Simulation summary

[DFT (r2SCAN)] SrCaAuSi3 (Fmmm): unscreened plasma energy of free electrons = 1.94 eV, least unscreened plasma energy over polarisations = 1.53 eV, lowest plasmon = 13.19 eV, sunlight absorbed by an opaque piece = 58 %, daylight through a 10 nm film = 25 %, width of hyperbolic range = 0.00 eV